## Ti2Fe3Pt4 intermetallic (C2/m, no. 12), (001) surface plane, d_slab = 23.0 Å
DFT-r2SCAN results
remark: doubtful
work function: 4.22 eV